Simulation summary

gallium aluminum nitride GaAlN$_{2}$ (space group P3m1), +1% biaxial strain in the (0001) plane by GGA-PBEsol -> unit cell dimension a 3.178 Å, cell length c 15.20 Å, crystal density 4.674 g/cm^3, average distance from each atom to its closest neighbor 1.918 Å, minimum first-shell coordination distance d$_{min}$ of N 1.900 Å, maximum distance from N to its first-shell neighbors 1.966 Å